zincblende Si0.5Ge0.5, Cu substituting for Si, an ordered alloy, charge -2, spin 1/2, about Cs symmetry, nucleus: Ge with 1 Cu at 2.32 Å and 3 Si at 2.37 to 2.42 Å, 3.72 Å from the atom with the most spin, mean of 2 alike; PBEsol on HSE06 geometries (remark: the isotropic part lacks core polarization); isotropic ⁷³Ge hyperfine coupling a: -19.7 MHz; axial ⁷³Ge hyperfine coupling b (A∥ = a + 2b): -2.62 MHz